Formula & Symmetry & Case & measured & Theory & Remark & Result \\
\hline
PbSi$_4$Ge$_5$ & I$\bar{4}$m2, no. 119 & - & - & PBE & doubtful & electronic DOS in a window of about ±0.2 eV centered on the Fermi energy 0.051 states/eV per atom \\
Ag$_6$ZnSn & Pmm2, no. 25 & at 5 GPa & - & PBEsol+SOC & - & theoretical bandgap 0.00 eV \\
zinc-blende aluminum phosphide & - & - & formation enthalpy -166.5 kJ/mol (single crystal, 298 K) & PBEsol & - & formation energy per atom -0.58 eV atom⁻¹ \\
anatase-type zirconia & I4$_1$/amd, no. 141 & -2.25% uniaxial strain along [001] & unstrained ZrO2 (phase not stated): density 6.1 g/cm³ (structural zirconia ceramic) & PBEsol & - & length of lattice vector a 4.030 Å; c-axis length 10.42 Å; crystallographic density D$_x$ 4.836 g/cc; mean nearest-neighbor separation 2.071 Å; shortest Zr nearest-neighbour distance 2.071 Å; distance from Zr to its farthest first-shell neighbor 2.127 Å \\
W$_2$SiGe & Pmmm, no. 47 & - & - & r2SCAN & - & cell volume per atom 14.9 Å3/atom \\
Li4Mn4PAs3 & P4mm & - & - & PBEsol & - & crystallographic density D$_x$ 4.629 g/cc; mean nearest-neighbor separation 2.477 Å; length of lattice vector a 3.789 Å; c-axis length 12.58 Å; mean distance between the Li site and its first-shell neighbors 2.894 Å \\
Au2CoIn & P3m1 & - & - & SevenNet-l3i5 (machine-learned potential) & - & formation energy per atom 0.26 eV atom⁻¹ \\
Na6SiWO8 & P2 & -0.5% biaxial strain in the (100) plane & - & PBEsol & - & cell volume per atom 11.6 Å3/atom \\